Calculated properties

crystal  space group  system  experimental value  method  result
1T-stannic selenide  -  -  band gap 1.05 eV (approximate value)  N12-SX  calculated band gap 1.05 eV
rhombohedral Hf<sub>2</sub>CoIrNi<sub>2</sub>Si<sub>6</sub>  R3m  periodic 1/1 multilayer  -  OFR2  density of states within about 0.4 eV of the Fermi level 0.332 states/eV per atom
NpAl2  P6/mmm  -  -  PBEsol  density of states within about 0.4 eV of the Fermi level 1.557 states/eV per atom; spin polarisation near the Fermi level 39.97 %; shear modulus (Hill average) 58.53 GPa; Young's modulus (Hill average) 143.4 GPa; elastic constant C11 148.2 GPa; elastic constant C12 69.30 GPa
ScNi4Zn  F-43m  -  -  AM05  density of states within about 0.4 eV of the Fermi level 0.773 states/eV per atom
cubic Sr<sub>2</sub>FeRuO<sub>6</sub> (strontium iron ruthenium oxide)  Fm-3m  -  -  HSE06  net magnetic moment 0.80 μB per atom
B19 TiAu  Pmma  -  -  PBEsol+DMFT  largest lasting moment of a d shell in the paramagnet 0.511 μB; largest instantaneous moment of a d shell 1.726 μB; mass enhancement of the quasiparticles 1.537
trigonal Ni-Cu-Au compound Ni<sub>4</sub>CuAu  P-3m1  periodic 1/1 multilayer  -  OFR2  density of states within about 0.4 eV of the Fermi level 1.160 states/eV per atom; spin polarisation near the Fermi level -62.21 %; largest spin moment on one atom 0.613 μB
Po<sub>2</sub>Bi<sub>2</sub>S  -  2D sheet, parallel bilayer, Po-on-Bi stacking  -  rev-vdW-DF2  ionization potential 5.01 eV